PET-OMat-S (machine-learned potential) gives B substituting for Ge in GeSb2S4 (R3m) (1 in 4) (remark: doubtful: it includes the strain energy of another functional's geometry) a substitution energy E<sub>sub</sub> of 0.0 eV. SevenNet-0 (machine-learned potential) predicts that the point defect O<sub>N</sub> (3-fold site) in hexagonal Sr<sub>6</sub>GaN<sub>5</sub> (No. 193) (1 in 10) has a substitution energy E<sub>sub</sub> of -3.3 eV.